DFT results

LAK on r2SCAN geometries gives a Ga atom (neighbours O at 1.85, 1.85 and 1.89 Å; H at 1.65 Å; nearest metal In at 3.33 Å; 1.65 Å from the defect) at an O vacancy with one H 3.7 Å away (charge -1; as H on metal; the missing O was bonded to 2 In and 1 Ga; the metals nearest to the vacant site are In at 2.0 Å, In at 2.0 Å, In at 3.4 Å, In at 3.4 Å and In at 3.5 Å) in amorphous InGaO_x (In/Ga = 3/1) (remark: such values missed their lab check; a learned potential made the glass; metals trap two of the electrons, and in HSE06 such forms are almost never as stable as charge +1) a ⁷¹Ga NMR quadrupolar coupling parameter C_Q of 22.9 MHz and a quadrupolar asymmetry parameter η_Q of 0.58. HSE06 on r2SCAN geometries gives a Ga atom (bonded to 4 O at 1.80 to 1.88 Å) (the lower in coupling of 2 such) in amorphous Ga-Zn oxide (Ga:Zn = 2:1) (defect-free, quenched sample 4) (remark: such values missed their lab check; a learned potential made the glass) a ⁷¹Ga NMR quadrupolar coupling parameter C_Q of -11.1 MHz. r2SCAN+rVV10 on rescaled rev-vdW-DF2 geometries gives interstitial O in the subsurface of Si-terminated PtSi(011) (lattice setting b < a < c, 1.3 × 10¹⁴ O atoms/cm², most stable site at depth ≤ 2.37 Å) (remark: the same calculation in rev-vdW-DF2 missed its lab check on pure metals; metastable, as a structure with a displaced host atom lies lower) an O incorporation energy referenced to gaseous H2O minus H2 (negative means exothermic) of 1.14 eV. RPBE//r2SCAN+rVV10 predicts that the reaction Sn(N2H4)* + 4 F* → Sn vacancy + SnF4(N2H4)(g) at a top Sn atom (originally bonded to 6 F) on SnF4(001) surface (1.65 nm² surface cell) (remark: not checked against measurements) has a ΔE_des of the etch product of 1.97 eV.